Simulation summary

one-shot HSE06 on r2SCAN+rVV10 orbitals and geometries gives a free-standing (112) film of 6 cation layers cut from anatase (I41/amd) TiO2 (with 3 H2O taken up on each face per 29 Å² cell) (remark: not checked against measurements; these methods wrongly put other TiO2 phases below rutile) an energy relative to the bulk rutile (P42/mnm) phase and free H2O at 0 K of -230.4 meV per cation and an energy of the crystal that it was cut from relative to the bulk rutile (P42/mnm) phase of -90.5 meV per cation.